Simulation summary

We ran rev-vdW-DF2 on LaTiAl4 [P6/mmm] and found that its density of states within about 0.2 eV of the Fermi level is 0.626 states/eV per atom.
When AlKSTe [Pmm2] is calculated with GGA-PBEsol, the density of states within about 0.2 eV of the Fermi level is 0.040 states/eV per atom.
We ran GGA-PBEsol on Co2W [P-3m1] and found that its density of states within about 0.2 eV of the Fermi level is 1.357 states/eV per atom, its mean Fermi velocity is 2.762 10⁵ m/s, its spin polarisation near the Fermi level is -40.43 % and its largest spin moment on one atom is 1.209 μB.
We ran revPBE on PbCdNa2 [F-43m] and found that its density of states within about 0.2 eV of the Fermi level is 0.222 states/eV per atom.